First-principles data

Q: What does strained cells' levels (r2SCAN, without spin-orbit coupling) give for Zn3HgSb8 (space group No. 4) (temperature: 600, bands: hse06, carriers: electrons, doping: 19)?
A: The electron deformation potential is 1.8 eV.

Q: What does strained cells' levels (r2SCAN, without spin-orbit coupling) give for cinnabar mercury telluride (temperature: 300, bands: hse06, carriers: electrons, doping: 19)?
A: The electron deformation potential is 0.8 eV.

Task: estimate the strained cells' levels (r2SCAN, without spin-orbit coupling) result for copper tantalum telluride (space group No. 42).
Answer: electron deformation potential 0.7 eV

Task: estimate the strained cells' levels (r2SCAN, without spin-orbit coupling) result for Au6Sc5LuSb8 (space group No. 82) (temperature: 600, bands: hse06, carriers: electrons, doping: 19).
Answer: electron deformation potential 1.0 eV

Task: estimate the strained cells' levels (r2SCAN, without spin-orbit coupling) result for AuCa2P (space group No. 11) (temperature: 600, bands: hse06, carriers: electrons, doping: 19).
Answer: electron deformation potential 2.2 eV

Q: What does strained cells' levels (r2SCAN, without spin-orbit coupling) give for Ni3Hf3Sb4 (space group No. 220) (temperature: 300, bands: hse06, carriers: electrons, doping: 19)?
A: The electron deformation potential is 0.8 eV.

Task: estimate the strained cells' levels (r2SCAN, without spin-orbit coupling) result for 2H-molybdenum ditelluride.
Answer: electron deformation potential 1.8 eV

Q: What does strained cells' levels (r2SCAN, without spin-orbit coupling) give for silicon telluride (space group No. 15)?
A: The electron deformation potential is 1.0 eV.

Q: What does strained cells' levels (r2SCAN, without spin-orbit coupling) give for zinc rhodium oxide (space group No. 227) (temperature: 900, bands: hse06, carriers: electrons, doping: 19)?
A: The electron deformation potential is 3.9 eV.

Q: What does strained cells' levels (r2SCAN, without spin-orbit coupling) give for GaInAu2Te4 (space group No. 23) (temperature: 600, bands: hse06, carriers: electrons, doping: 19)?
A: The electron deformation potential is 0.6 eV.

Q: What does strained cells' levels (r2SCAN, without spin-orbit coupling) give for AgCuAl2Se4 (space group I-42m)?
A: The electron deformation potential is 5.6 eV.

Task: estimate the strained cells' levels (r2SCAN, without spin-orbit coupling) result for zinc antimonate (space group No. 136).
Answer: electron deformation potential 9.9 eV